{"formula": "H-transfer step from adsorbed CH3CHO to the Ir(111) surface, CH3CHO* → CH3CO* + H*", "xc": "optB88-vdW//rev-vdW-DF2", "remark": "not checked against measurements", "Δ_rE for separately adsorbed species [eV]": -0.82}
{"formula": "the gas-phase dissociative ionization e⁻ + TiCpF2 → TiF2⁺ + Cp + 2 e⁻", "xc": "PBE0-D3(BJ)//ωB97X-D3(BJ)", "remark": "not checked against measurements", "thermochemical threshold at 0 K [eV]": 11.98}